Computed values

Formula	Space group	System	Method	Remark	Result
ordered In0.5Ga0.5P	Cm	at 2 GPa	r2SCAN meta-GGA	-	mh* (harmonic average over directions) 0.219 m0
CaZnF4	P4/mmm	-	HSE06@PBE	-	calculated E_gap 6.30 eV
C15 YIr2	Fd-3m	-1% biaxial strain in the (001) plane	DFT (PBEsol)	-	electronic DOS in a window of about ±0.2 eV centered on the Fermi energy 0.590 states/eV per atom; strain energy 3.605 meV per atom; ⟨σ∥⟩ (tension positive) -3.264 GPa
SbNbS4	Cm	-	PET-OMat-S (machine-learned potential)	doubtful: it includes the strain energy of another functional's geometry	formation energy per atom -0.40 eV/atom
SnSi5C6	C2	+2.4% biaxial strain in the (100) plane, other dimensions held	GFN1-xTB (tight binding)	-	mh* (harmonic average over directions) 0.806 m0; strain energy 19.05 meV per atom; ⟨σ∥⟩ (tension positive) 10.45 GPa
Ga2AlP3	Cm	Cm order with 39% unlike pairs	DFT-LDA	-	calculated E_gap 1.41 eV
BeZn3Te4	Cm	+1% uniaxial strain along [001]	DFT (PBE)	-	lattice parameter a 14.85 Å; b 8.531 Å; c 7.481 Å; calculated density 5.339 g/cm3; mean NN distance 2.562 Å; shortest Zn–neighbor distance in the first coordination shell 2.650 Å
TaSnS3Te	P3m1	-	PBE+D3(BJ)	-	calculated density 6.579 g/cm3; mean NN distance 2.596 Å; lattice parameter a 3.528 Å; c 12.25 Å; average Sn-site bond length (6 nearest neighbors) 2.607 Å